Simulation summary

Compound	Space group	Case	Functional	d_NN(F) at the dislocation core, q = +1 [Å]	net atomic charge of F at the dislocation core from Löwdin population analysis, charge state +1 [e]	Lowest-energy site to core center distance (q = +1) [Å]	Excess Voronoi volume, in the undecorated dislocation core, of the lowest-energy site for defect charge +1 [%]
carborundum (SiC)	P6₃mc	F_C at the Si-core 30° Shockley partial in the basal plane, 4H polytype, Burgers vector 1/3⟨1-100⟩, line along ⟨11-20⟩, glide plane (0001), core structure: glide set, with its core atoms paired along the line, one defect per 12.3 Å of line	r2SCAN	1.77	-0.41	2.3	-0.2